First-principles data

free-standing Hf0.5Zr0.5O2 slab (parent phase: monoclinic P21/c, orientation: (-111), cation layers: 6), Hf and Zr in alternate planes, bare, doped with 1 Ce for Hf per 44 Å² cell, dopants in the second cation layer | r2SCAN+rVV10 (remark: not checked against measurements; the k-mesh can miss a band edge) | vacuum level on the side nearer the dopants minus the valence band edge energy 6.78 eV | ionization energy I of the face farther from the dopants 6.84 eV | E_vac − E_CBM at the surface near the dopants 4.87 eV | electron affinity (EA) at the face farther from the dopants 4.93 eV | theoretical band-gap energy (counting any surface states) 1.90 eV
an extra W atom in borosilicate glass with four B to 15 Si, charge +3, mean over cells' lowest sites | r²SCAN (remark: this method missed its lab check; the glass is a bond-switching model) | NN distance around W 2.12 Å
amorphous phase of InGaZnO4 (3 K/ps quench), O atom (bonded to 2 In, 1 Ga and 1 Zn; 2.69 Å from the defect) at an O vacancy with one H 2.3 Å away (charge -1; as H on metal; the missing O was bonded to 2 In and 1 Ga; the metals nearest to the vacant site are Ga at 1.4 Å, In at 1.8 Å, In at 2.2 Å, Ga at 3.3 Å and Zn at 3.5 Å) | r²SCAN (remark: such values missed their lab check; a learned potential made the glass; metals trap two of the electrons, and in HSE06 such forms are almost never as stable as charge +1) | C_Q(¹⁷O) -2.28 MHz | electric-field-gradient (EFG) asymmetry η 0.62
monoclinic ZrO2 (P21/c), Cl on O's site next to Ta on Zr's site, charge +1, spin 1/2, on the O site with 3 Zr at a mean 2.09 Å, about C1 symmetry, nucleus: O with 1 Ta at 2.03 Å and 3 Zr at 2.17 to 2.30 Å, 2.03 Å from the atom with the most spin | r2SCAN on HSE06 geometries | ¹⁷O nuclear quadrupole coupling e²Qq/h -1.06 MHz | net unpaired spin inside the atomic Voronoi polyhedron 0.067 electrons